DFT results

crystal; case; method; remark; result
clean α-Al2O3(0001) surface; "surface O atom (bonded to 3 Al, and to B of the adsorbate; 0.1 Å above the adsorbate-free surface's top heavy atom) beside intact adsorbed BMe3, coverage 0.73 per nm²"; r²SCAN ΔSCF on r²SCAN+rVV10 geometries; its lab check passed, but had no case like this; "EB(O 1s) (adsorbate-free surface E_vac = 0, calibrated to one experimental line) 536.43 eV; ΔBE(O 1s) vs. the substrate peak 1.09 eV; ΔBE_initial(O 1s) vs. substrate peak 1.02 eV; ΔBE_final(O 1s) vs. substrate peak 0.07 eV"
hydroxylated m-HfO2(001) at a bridging OH coverage of 7.6 nm⁻²; "surface O atom (bonded to 2 Hf, and to Hf of the adsorbate; 0.1 Å below the adsorbate-free surface's top heavy atom; O-Hf 2.13 to 2.15 Å, O-adsorbate Hf 2.00 Å) beside the adsorbed product of the step O-H* + O-Hf(NMe2)3* → (O)2Hf(NMe2)2* + HNMe2 (earlier: Hf(NMe2)4 binds at O-H and loses NMe2 as HNMe2), coverage 0.95 per nm²"; HSE06 ΔSCF on r²SCAN+rVV10 geometries; "its lab check passed, but had no case like this; the product may have lower forms"; "EB(O 1s) (adsorbate-free surface E_vac = 0, calibrated to one experimental line) 535.89 eV; ΔBE(O 1s) vs. the substrate peak 0.58 eV"
α-cristobalite SiO2(101) slab with single (Q3) silanols at a coverage of 4.9 nm⁻²; "surface O atom (bonded to Si, and to Sb of the adsorbate; 0.4 Å below the adsorbate-free surface's top heavy atom) beside the adsorbed product of the step O-H* + Sb(NMe2)3 → O-Sb(NMe2)2* + HNMe2, coverage 0.61 per nm²"; PBEsol ΔSCF on r²SCAN+rVV10 geometries; "its lab check passed, but had no case like this; the product may have lower forms; less sure, as electrons probably drifted into a level that the hole pulls down"; "EB(O 1s) (adsorbate-free surface E_vac = 0, calibrated to one experimental line) 536.95 eV; ΔBE(O 1s) vs. the substrate peak -0.99 eV"
hydroxylated m-ZrO2(-111) at a bridging OH coverage of 4.5 nm⁻²; O atom (bonded to C, and to Zr of the surface) of intact adsorbed EtCOOH, coverage 0.75 per nm²; r²SCAN ΔSCF on r²SCAN+rVV10 geometries; "its lab check passed, but had no case like this; at best metastable, as a reacted form is lower; a bond of the surface opens"; "EB(O 1s) (adsorbate-free surface E_vac = 0, calibrated to one experimental line) 536.77 eV; ΔBE(O 1s) vs. the substrate peak 2.11 eV; ΔBE_initial(O 1s) vs. substrate peak 0.80 eV; ΔBE_final(O 1s) vs. substrate peak 1.31 eV"